DFT results

| formula | space group | system | theory | remark | residual resistivity [μΩ cm] | residual resistivity per defect concentration [μΩ cm per % of sites] |
|---|---|---|---|---|---|---|
| tantalum metal | Im-3m | randomly distributed substitutional Ag on Ta sites, N_defects/N_sites = 12.0/100, static ions, directional average | PBEsol + Kubo-Greenwood | - | 57.9 | 4.8 |
| metallic rhodium | Fm-3m | randomly distributed substitutional Ge on Rh sites, N_defects/N_sites = 2.9/100, static ions, directional average | r2SCAN + Kubo-Greenwood on PBEsol geometries | - | 10.0 | 3.5 |
| ruthenium metal | P6_3/mmc | randomly distributed substitutional Sn on Ru sites, N_defects/N_sites = 3.1/100, static ions, directional average | LDA + Kubo-Greenwood on PBEsol geometries | - | 24.1 | 7.7 |
| iridium | Fm-3m | randomly distributed substitutional F on Ir sites, N_defects/N_sites = 12.0/100, static ions, directional average | PBEsol + Kubo-Greenwood | the lattice partly rebuilt itself on relaxing | 54.9 | 4.6 |